Formula, Space group, Case, Theory, Remark, Result
Ta₃S, Pm-3n, -, SevenNet-l3i5 (machine-learned potential), -, highest Gamma-point phonon wavenumber of the calculated cell 197.7 1/cm
β-YDS, -, +0.75% (100) biaxial strain, DFT-PBEsol, -, static relative permittivity 9.2
NaPt2Se3, R-3m, -, DFT-HSE06, -, minimum optical phonon frequency ω_min at the Γ point (imaginary modes negative) 60.26 1/cm
ScAlSn, Cmcm, -, r2SCAN-L, -, electronic density of states near the Fermi level (within about 0.2 eV) 0.417 states/eV per atom
KNaAu₂Te₂, Amm2, -, MACE-MPA-0+D3(BJ) (machine-learned potential), doubtful: it relaxed to a cell whose proportions differ from the given one's by over 8%, average volume per atom 30.6 Å³/atom
Zn2CdHgS3Se, Amm2, -, MACE-MPA-0 (machine-learned potential), -, average volume per atom 24.1 Å³/atom
In₅GaAs₂Bi₄, C2, -, DFT (LDA), -, electronic density of states near the Fermi level (within about 0.4 eV) 0.094 states/eV per atom
BaCoNiAs₂, I-4m2, -, SevenNet-0 (machine-learned potential), without LO-TO splitting, highest-frequency Γ mode without LO–TO splitting 227 1/cm
Al₂RuPd, Fm-3m, -, MS2, -, electronic density of states near the Fermi level (within about 0.2 eV) 0.341 states/eV per atom
C49-titanium disilicide, -, -2% (100) biaxial strain, DFT-HSE06, -, electronic density of states near the Fermi level (within about 0.2 eV) 0.197 states/eV per atom; E_strained − E_unstrained 10.70 meV atom⁻¹; mean in-plane stress σ∥ (positive = tensile) -6.275 GPa
Mn₂Ge, P6₃/mmc, -, DFT (LDA), -, electronic density of states near the Fermi level (within about 0.2 eV) 1.114 states/eV per atom; spin polarization near the Fermi level -24.31 %; maximum local spin moment 2.393 μ_B
Mg2Zn2CdO5, Cm, -, MACE-MPA-0 (machine-learned potential), -, "speed of sound (shear waves, polycrystal) 2.811 km s⁻¹; elastic Debye temperature θD 398.9 K"
Sc2AlN3, C2/m, -, M06-HF, -, calculated lowest direct bandgap 8.069 eV
VNi2Zn, P4/mmm, -, DFT-PBEsol, -, "C13 158.1 GPa; C33 275.3 GPa; C44 130.6 GPa; ν (Hill average) 0.303; longitudinal acoustic velocity (polycrystalline average) 6.113 km s⁻¹; speed of sound (shear waves, polycrystal) 3.252 km s⁻¹"
Ag₅Sn, C2, -3% (100) biaxial strain, DFT-r2SCAN, -, electronic density of states near the Fermi level (within about 0.2 eV) 0.258 states/eV per atom; mean in-plane stress σ∥ (positive = tensile) -3.590 GPa
wolframite-type scandium orthoniobate, P2/c, +1% (001) biaxial strain, CHGNet 0.3.0 (machine-learned potential), -, average volume per atom 12.2 Å³/atom
CaLaNi2As2, P-3m1, -, DFT-r2SCAN, -, calculated band gap 0.00 eV
Ca₈N₂P₂TeSe, Amm2, -, DFT-HSE06, -, calculated band gap 1.62 eV
CdHg₂SeTe₂, P3m1, -, Stillinger-Weber (force field), without LO-TO splitting, highest-frequency Γ mode without LO–TO splitting 204 1/cm
Na2H2S, C2/c, -, PET-MAD-S 1.6 (machine-learned potential), -, "Hill shear modulus 13.15 GPa; E_Hill 34.22 GPa; ν (Hill average) 0.302; longitudinal acoustic velocity (polycrystalline average) 5.029 km s⁻¹; speed of sound (shear waves, polycrystal) 2.681 km s⁻¹; elastic Debye temperature θD 365.4 K"
KRb2Ag3Sb2, R-3m, -, DFT-r2SCAN, -, conduction-band effective mass 0.35 m_0
B5P3NSb, R3m, -, OFR2, -, electronic density of states near the Fermi level (within about 0.2 eV) 0.054 states/eV per atom
Ti6TaSiC4, P-6m2, -, DFT (LDA), -, E_f -0.79 eV atom⁻¹
Y₃C, Immm, -, DFT-r2SCAN, -, minimum optical phonon frequency ω_min at the Γ point (imaginary modes negative) 115.8 1/cm